First-principles data

r2SCAN with HSE06 band edges gives a Hf_Al center in alpha-aluminum oxide (chemical potentials referenced to the elemental phases) (remark: not checked against measurements) a formation energy with Fermi level in mid gap of 0.71 eV and a most stable charge with Fermi level in mid gap of 1 e.
r2SCAN meta-GGA gives hafnia in P2₁/c (baddeleyite phase, a < b < c, β = 100°, uniaxial compression along [010], all other stress components relaxed) a true compressive stress (at 0.8% compressive strain) of 2.09 GPa, a true compressive stress (at 2% compressive strain) of 4.99 GPa, a true compressive stress (at 4% compressive strain) of 10.1 GPa, a true compressive stress (at 6% compressive strain) of 15.9 GPa, a true compressive stress (at 8% compressive strain) of 22.2 GPa and a true compressive stress (at 9% compressive strain) of 25.2 GPa.
B2GP-PLYP-D3(BJ)//ωB97X-D3(BJ) predicts that gaseous SnOF (name: fluorooxotin) (remark: not checked against measurements) has a vertical ionization energy of 10.67 eV, a vertical electron affinity of 2.92 eV, an adiabatic electron affinity of 3.20 eV and an anion vertical detachment energy of 3.53 eV.
HSE06 hybrid DFT gives F_Te in free-standing monolayer 2H-MoTe₂ (remark: not checked against measurements) a formation energy when neutral (from F2 gas and solid Te) of -0.90 eV.
r2SCAN meta-GGA predicts that an O atom (bonded to 3 In and 1 Ga; 2.97 Å from the defect) at an O vacancy holding two H (charge +2; as one H on metal and a hydroxyl; the missing O was bonded to 4 In; nearest metals In at 2.1 Å, In at 2.2 Å, In at 2.3 Å, In at 2.6 Å and In at 3.6 Å) in amorphous In-Ga-O with In:Ga = 2:1 (remark: not checked against measurements; a learned potential made the glass; without the cell's charged background, about 0.2 eV higher per unit of positive charge; with the core hole its sign may differ) has an initial-state O 1s binding-energy shift (relative to its element's mean in the defect-free film) of 0.13 eV and an initial-state O 1s binding-energy shift (relative to the same atom without the defect) of 0.03 eV.
RPBE on rescaled r2SCAN geometries predicts that N bound to the Al vacancy in platinum dialuminide in Fm-3m (4-fold Al-coordinated N, one Pt transferred from the Pt to the Al sublattice, relative to the defect-free host, N supplied by NH₃ with H₂ as by-product, Al at its elemental chemical potential) (remark: not checked against measurements) has a solution energy (without zero-point energy) of 3.61 eV and a solution energy (with zero-point energy from r2SCAN) of 3.19 eV.
transition-state theory on PBE0-D3(BJ) predicts that the gas-phase reaction Mn(MeCp)(CO)3 + H2O → Mn(OH)(CO)3 + MeCpH (remark: not checked against measurements; the saddle lies below the separated products; the barrier from the reactants' complex may be much higher) has a log10 of the rate per molecule in s⁻¹ under 100 Pa of the co-reactant (200 °C) of -18.0, a log10 of the rate per molecule in s⁻¹ under 100 Pa of the co-reactant (300 °C) of -14.4 and a log10 of the rate per molecule in s⁻¹ under 100 Pa of the co-reactant (400 °C) of -11.8.
transition-state theory on r2SCAN+rVV10 predicts that the etch step (*N)2(*NH)Si(NH2) + FNO(g) → (*N)2(*NH)SiF + NH2(NO)(g) (FNO replacing NH2) on beta-Si₃N₄ (0001) surface bearing 6.0 NH₂ and 6.0 NH per nm² (cell area 1.50 nm²) (remark: this method missed its lab check on barriers; a lower path may exist) has a log10 of the rate of crossing the barrier in s⁻¹ (from the gas at 1 Torr, per free site, 25 °C) of -6.3, a log10 of the rate of crossing the barrier in s⁻¹ (from the gas at 1 Torr, per free site, 250 °C) of -3.4, a log10 of the rate of crossing the barrier in s⁻¹ (from the gas at 1 Torr, per free site, 600 °C) of -1.8, a log10 of the rate constant of crossing the barrier in s⁻¹ (from the adsorbed state, 25 °C) of -1.6, a log10 of the rate constant of crossing the barrier in s⁻¹ (from the adsorbed state, 250 °C) of 3.9 and a log10 of the rate constant of crossing the barrier in s⁻¹ (from the adsorbed state, 600 °C) of 6.8.
r2SCAN+rVV10 predicts that a freestanding ZrO₂ membrane with (112) faces and 8 cation layers, derived from the tetragonal P42/nmc polymorph (hkl in the 3.6 × 3.6 × 5.2 Å cell setting, O → 2 F substitution at a coverage of 3 per 37 Å² on each surface) (remark: not checked against measurements; it may have no barrier to the lower form; only metastable) has a spacing between cation layers 1 and 2 (counted from the surface, mean of both faces) of 1.736 Å, a spacing between cation layers 2 and 3 (counted from the surface, mean of both faces) of 1.973 Å, a spacing between cation layers 3 and 4 (counted from the surface, mean of both faces) of 1.816 Å and a spacing between cation layers 4 and 5 (counted from the surface, mean of both faces) of 1.825 Å.
ωB97M-V//r2SCAN+rVV10 predicts that the reaction O-H* + O-Hf(NMe2)3* → (O)2Hf(NMe2)2* + HNMe2 (later ligand exchange; following O-H* + Hf(NMe2)4 → O-Hf(NMe2)3* + HNMe2; the grafted Hf is bonded to one O and one OH of the surface) on a-Ta₂O₅ surface, OH coverage 4.7 nm⁻² (surface supercell of 1.27 nm²) (remark: not checked against measurements; one patch of a glass that a learned potential made; the initial surface has a lower form) has a reaction energy (to the separated products) of 0.70 eV, a reaction energy (to the separated products, at the best site found) of -0.21 eV and a reaction energy (to the adsorbed products, before desorption) of -1.16 eV.
LAK with a full core hole on r2SCAN geometries predicts that an O atom (of a hydroxyl; neighbours Ga at 1.92 Å (which has 4 O), Ga at 1.93 Å (5 O); H at 0.968 Å; 0.97 Å from the defect) at interstitial H (charge +1; as a hydroxyl; nearest metals Ga at 2.5 Å, Ga at 2.6 Å, Ga at 2.9 Å, Ga at 3.0 Å and Ga at 3.3 Å) in amorphous Ga₂O₃ (1 eV line broadening, absolute energy scale set by the measured peak of ZnO) (remark: not checked against measurements; a learned potential made the glass) has a peak cross-section of the O K-edge absorption (1st of 2 peaks) of 1.94 Mb and a peak cross-section of the O K-edge absorption (2nd of 2 peaks) of 0.65 Mb.
PBEsol on HSE06 geometries predicts that O on N's site next to a vacancy of N in wurtzite AlN in P63mc (charge -1, spin 1/2, about Cs symmetry, nucleus: O with 3 Al at 1.81 to 1.89 Å, part of the defect, 2.54 Å from the atom with the most spin) has an isotropic ¹⁷O hyperfine coupling a of 1.90 MHz, an axial ¹⁷O hyperfine coupling b (A∥ = a + 2b) of -0.25 MHz, a quadrupole coupling eQVzz/h of ¹⁷O of 2.45 MHz and a net spin on the atom (in its Voronoi cell) of 0.008 electrons.
r2SCAN-D4//ωB97X-D3(BJ) predicts that the gas-phase dissociation As(OH)3 → As(OH)2 + OH (remark: not checked against measurements) has a bond dissociation energy at 0 K of 3.78 eV.
r2SCAN+rVV10//rev-vdW-DF2 predicts that the reaction NH3* + Br* → NH2* + HBr* on Si-terminated ZrSi2(021) (axes c < a < b) (remark: not checked against measurements) has a reaction energy (each species adsorbed separately) of 1.01 eV.
ωB97X-D3(BJ) predicts that gaseous InMe3(PMe3)⁻ (doublet, in loosely held pieces, anion of: trimethyl(trimethylphosphine)indium) (remark: the ion is at best metastable) has a Hirshfeld charge on the In atom of 0.10 e and a Hirshfeld spin population on the In atom of 0.73.
HSE06 hybrid DFT predicts that Ba1 Ni2 Si2 in Cmcm (DFT-r2SCAN optimised structure, b0 < a0 < c0) has a product ρλ of resistivity and mean free path (constant mean free path, along a) of 29.8 ×10⁻¹⁶ Ω m², a product ρλ of resistivity and mean free path (constant mean free path, along b) of 24.2 ×10⁻¹⁶ Ω m², a product ρλ of resistivity and mean free path (constant mean free path, along c) of 24.9 ×10⁻¹⁶ Ω m² and a product ρλ of resistivity and mean free path (constant mean free path, from the conductivity's mean over directions) of 26.1 ×10⁻¹⁶ Ω m².
HSE06 (relaxed in HSE06) gives a V_O filled by two H in amorphous Ga-Zn-O, Ga:Zn = 1:5 (averaged over sites, Fermi level at EC, chemical potentials from ½O₂ and ½H₂) (remark: a learned potential made the glass; not checked against measurements) a formation energy (charge +2) of 3.31 eV and a formation energy (charge 0) of 3.34 eV.
r2SCAN+rVV10 predicts that polar orthorhombic Hf₀.₅Zr₀.₅O₂ (space group 29) with a cation-site Ti fraction of 3.12% (0 GPa, one Zr₁₆Hf₁₅TiO₆₄ quasirandom supercell, spatially uniform +P to −P switching, cross-plane oxygen motion through Pbcm) (remark: not checked against measurements) has a switching barrier of 140.4 meV per formula unit, an energy of the reversed state relative to the start, with the dopants left in place of 0.1 meV per formula unit and a spontaneous polarization (half the charge switched along c) of 67.7 μC/cm².
PBEsol ΔSCF on r2SCAN+rVV10 geometries gives a surface Ir atom (bonded to 9 Ir, and to Al of the adsorbate; 1.2 Å below the adsorbate-free surface's top heavy atom) beside reacted AlHMe2 (split into CH3Al (on Ir and O), H (on Ir) and CH3 (on O)) on Ir(111), with a quarter layer of O in fcc hollows (2×2) (coverage 0.98 per nm²) (remark: its lab check passed, but had no case like this; other products may be lower) a core-level Ir 4f7/2 binding energy (from the Fermi level, calibrated to one measured line) of 60.40 eV and a core-level Ir 4f7/2 binding-energy shift (relative to the substrate's own line) of -0.41 eV.
transition-state theory on r2SCAN+rVV10 gives the reaction [C6H5N]H* + MoOF4 → [C6H5N]MoOF3* + HF at a full inhibitor layer of aniline (bound by aniline → C6H6N* + ½ H2; 2.6 per nm²) on clean Mo(110) surface (lateral cell area 1.54 nm², under 10 Pa of gas) (remark: not checked against measurements; each molecule is taken to wait as the bound ion; the adsorbed precursor is ionized, so this holds only at about one per cell; with estimated vibrations) a log10 of the net rate per site in s⁻¹, ignoring competing reactions (250 °C) of -5.9, a log10 of the net rate per site in s⁻¹, ignoring competing reactions (400 °C) of -2.0 and a log10 of the net rate per site in s⁻¹, ignoring competing reactions (550 °C) of -0.9.
r2SCAN meta-GGA predicts that InAs (space group F-43m) doped with 2.8×10²⁰ cm⁻³ Ge occupying 1.56% of the In sublattice (charge-neutral periodic doping, cell fixed to the undoped r2SCAN+rVV10 lattice, dopant site symmetry -43m) (remark: not checked against measurements) has a mean nearest-neighbor distance of Ge of 2.515 Å, a displacement of Ge from the lattice site of 0.00 Å and a mean nearest-neighbor distance of the replaced atom in the undoped host of 2.634 Å.
LC-ωPBE-D3(BJ)/SMD//B3LYP-D4 predicts that Si-O bond breaking by H₂PO₄⁻(aq) in SiO₂ modeled as a SiF₃-OSiH₃ cluster (with 3 extra explicit water molecules and 1 M etchant, via an associative route other than the lowest route identified) (remark: this method missed its lab check) has a Gibbs energy barrier at 25 °C (largest rise from the reactants or any minimum reached first) of 35.1 kJ/mol.
a mean-field microkinetic model on RPBE//rev-vdW-DF2 (worse than guessing on published processes) predicts that thermal ALD of RhSi on Si-terminated MnP-type RhSi(011) (axes b < a < c) from Rh(CH2CHCH2)3, then SiH2I2 (doses: 10 Pa for 2 s then 100 Pa for 10 s, with 5 s purges) (remark: this model missed its lab check; growth from the precursor alone may be false; the precursor already loosens a ligand as it lands; the model has no sink for the precursor's carbon, so any that stays limits growth; no growth of RhSi, with solid C favoured; that may be false, as this functional puts deposition too far uphill; not yet steady) has a net Rh growth per cycle (100 °C) of 0.0064 atoms/nm², a net Si growth per cycle (100 °C) of 0.0064 atoms/nm², a net Rh growth per cycle (200 °C) of 0.012 atoms/nm² and a net Si growth per cycle (200 °C) of 0.012 atoms/nm².
PBE0-D3(BJ)//ωB97X-D3(BJ) gives gaseous NO⁻ (triplet, anion of: nitric oxide) (remark: the singlet is spin-contaminated, so the true gap is probably about twice this) an electronic energy of the singlet relative to the triplet of 0.35 eV.